DFT results

| Compound | Space group | System | Theory | Remark | Result |
|---|---|---|---|---|---|
| AgGeSiP<sub>3</sub> | #8 | (001) face | r²SCAN | on the GeP side of (001), with the saddle 0.05 eV below the gas | barrier to splitting gaseous NH3 in r2SCAN 0.00 eV |
| O-phase Ti<sub>2</sub>NbAl | - | (110) face | r²SCAN | on (110), with the saddle 0.54 eV below the gas | barrier to splitting gaseous NH3 in r2SCAN 0.00 eV |
| TiCoBi | #216 | (110) face | r²SCAN | on (110), with the saddle 0.85 eV below the gas | barrier to splitting gaseous NH3 in r2SCAN 0.00 eV |
| Ba7In3O2 | Cmmm | (010) surface | r²SCAN | on the Ba2O side of (010), with the saddle 0.17 eV below the gas | barrier to splitting gaseous NH3 in r2SCAN 0.00 eV |
| ZnSc6S4 | Cmcm | (130) surface | r²SCAN | on (130), with the saddle 0.49 eV below the gas | barrier to splitting gaseous NH3 in r2SCAN 0.00 eV |
| PrTiN<sub>2</sub> | #166 | (10-14) face | r²SCAN | on (10−14), with the saddle 0.47 eV below the gas | barrier to splitting gaseous NH3 in r2SCAN 0.00 eV |
| La<sub>2</sub>O | #166 | (0001) face | r²SCAN | on (0001), with the saddle 0.34 eV below the gas | barrier to splitting gaseous NH3 in r2SCAN 0.00 eV |
| Sr2Ag2Al | Immm | (110) surface | r²SCAN | on (110), N next to Sr, H to Ag and Sr | barrier to splitting gaseous NH3 in r2SCAN 0.09 eV; barrier to splitting adsorbed NH3 in r2SCAN 0.83 eV; transition-state energy for splitting NH3 in r2SCAN 0.091 eV |
| ThNi | #62 | (101) face | r²SCAN | on (101), with the saddle 0.22 eV below the gas | barrier to splitting gaseous NH3 in r2SCAN 0.00 eV |
| Hf<sub>3</sub>AlN | #63 | (130) face | r²SCAN | on (130), with the saddle 0.52 eV below the gas | barrier to splitting gaseous NH3 in r2SCAN 0.00 eV |
| Ba<sub>9</sub>In<sub>4</sub> | #87 | (001) face | r²SCAN | on (001), N next to Ba, H to Ba and In | barrier to splitting gaseous NH3 in r2SCAN 0.12 eV; barrier to splitting adsorbed NH3 in r2SCAN 0.69 eV; transition-state energy for splitting NH3 in r2SCAN 0.116 eV; energy of NH3's fragments side by side in r2SCAN -1.72 eV |
| Sc<sub>4</sub>As<sub>2</sub>O | #139 | (101) face | r²SCAN | on (101), with the saddle 0.76 eV below the gas | barrier to splitting gaseous NH3 in r2SCAN 0.00 eV |
| ThPb | #141 | (112) face | r²SCAN | on (112), with the saddle 0.01 eV below the gas | barrier to splitting gaseous NH3 in r2SCAN 0.00 eV |
| NaBa3O | Amm2 | (011) surface | r²SCAN | on the Ba side of (011), with the saddle 0.03 eV below the gas | barrier to splitting gaseous NH3 in r2SCAN 0.00 eV |
| GdNiGa<sub>2</sub> | #63 | (010) face | r²SCAN | on (010), with the saddle 0.18 eV below the gas | barrier to splitting gaseous NH3 in r2SCAN 0.00 eV |
| HfNi<sub>6</sub>Si<sub>4</sub> | #166 | (0001) face | r²SCAN | on (0001), N next to Si, H to Ni | barrier to splitting gaseous NH3 in r2SCAN 0.19 eV; barrier to splitting adsorbed NH3 in r2SCAN 0.62 eV; transition-state energy for splitting NH3 in r2SCAN 0.185 eV; energy of NH3's fragments side by side in r2SCAN -1.27 eV |
| Hf<sub>4</sub>BN<sub>2</sub> | #63 | (130) face | r²SCAN | on (130), with the saddle 0.57 eV below the gas | barrier to splitting gaseous NH3 in r2SCAN 0.00 eV |
| LaZn<sub>3</sub>In | #107 | (110) face | r²SCAN | on (110), N next to La and Zn, H to In and La | barrier to splitting gaseous NH3 in r2SCAN 0.35 eV; barrier to splitting adsorbed NH3 in r2SCAN 1.30 eV; transition-state energy for splitting NH3 in r2SCAN 0.352 eV; energy of NH3's fragments side by side in r2SCAN -0.84 eV |
| Hf5NbN6 | C2/m | (10-1) surface | r²SCAN | on (10−1), with the saddle 0.26 eV below the gas | barrier to splitting gaseous NH3 in r2SCAN 0.00 eV |
| Y<sub>4</sub>ZrN<sub>5</sub> | #87 | (001) face | r²SCAN | on (001), with the saddle 0.23 eV below the gas | barrier to splitting gaseous NH3 in r2SCAN 0.00 eV |
| Hf<sub>3</sub>ZrO | #12 | (001) face | r²SCAN | on (001), with the saddle 0.66 eV below the gas | barrier to splitting gaseous NH3 in r2SCAN 0.00 eV |
| KMg<sub>2</sub>Cd<sub>2</sub>As<sub>3</sub> | #166 | (10-14) face | r²SCAN | on (10−14), N next to Mg, H to As and Mg | barrier to splitting gaseous NH3 in r2SCAN 0.12 eV; barrier to splitting adsorbed NH3 in r2SCAN 1.11 eV; transition-state energy for splitting NH3 in r2SCAN 0.116 eV |
| ZrMoMn | #74 | (103) face | r²SCAN | on (103), with the saddle 0.21 eV below the gas | barrier to splitting gaseous NH3 in r2SCAN 0.00 eV |
| ThFeC | P42/mmc | (101) surface | r²SCAN | on (101), with the saddle 0.44 eV below the gas | barrier to splitting gaseous NH3 in r2SCAN 0.00 eV |
| Ta<sub>3</sub>SiC | #63 | (130) face | r²SCAN | on (130), with the saddle 0.10 eV below the gas | barrier to splitting gaseous NH3 in r2SCAN 0.00 eV |
| MnFeAl<sub>12</sub> | #38 | (111) face | r²SCAN | on the first side of (111), with the saddle 0.11 eV below the gas | barrier to splitting gaseous NH3 in r2SCAN 0.00 eV |
| TbDy | #187 | (0001) face | r²SCAN | on the Dy side of (0001), with the saddle 0.25 eV below the gas | barrier to splitting gaseous NH3 in r2SCAN 0.00 eV |
| Mo<sub>12</sub>GeSi<sub>3</sub> | #47 | (001) face | r²SCAN | on the Mo2Ge side of (001), with the saddle 0.48 eV below the gas | barrier to splitting gaseous NH3 in r2SCAN 0.00 eV |
| La<sub>8</sub>Sn<sub>5</sub>Bi | #82 | (310) face | r²SCAN | on the first side of (310), with the saddle 0.49 eV below the gas | barrier to splitting gaseous NH3 in r2SCAN 0.00 eV |
| Ti<sub>4</sub>C<sub>3</sub> | #65 | (010) face | r²SCAN | on the Ti2C side of (010), with the saddle 0.34 eV below the gas | barrier to splitting gaseous NH3 in r2SCAN 0.00 eV |
| Nd4Ni3Ga | Pmm2 | (001) surface | r²SCAN | on the first side of (001), with the saddle 0.09 eV below the gas | barrier to splitting gaseous NH3 in r2SCAN 0.00 eV |
| Hf2AsP | P63/mmc | (10-10) surface | r²SCAN | on (10−10), with the saddle 0.20 eV below the gas | barrier to splitting gaseous NH3 in r2SCAN 0.00 eV |